DFT results

hybrid DFT (HSE06) gives an aluminum-on-zinc antisite in ZnAlSbTe (No. 160) a transition level above valence band (+1/-1) of 1.85 eV and a transition level below conduction band (+1/-1) of 0.20 eV.
hybrid DFT (HSE06) gives F on Se's site in Mg3ZnSe4 (P-43m) a transition level above valence band (+1/-1) of 2.80 eV and a transition level below conduction band (+1/-1) of 0.45 eV.
hybrid DFT (HSE06) predicts that interstitial hydrogen in low-temperature GeS2 (No. 43) has a transition level above valence band (+1/-1) of 2.26 eV and a transition level below conduction band (+1/-1) of 1.26 eV.
r2SCAN with HSE06 band edges gives an oxygen-for-nitrogen substitution in Be2PN3 (No. 36) (Wyckoff 8b, (x, y, z) = (0.16, 0.17, 0.38)) (remark: further charges may be stable) a transition level above valence band (+1/-1) of 4.93 eV and a transition level below conduction band (+1/-1) of 1.40 eV.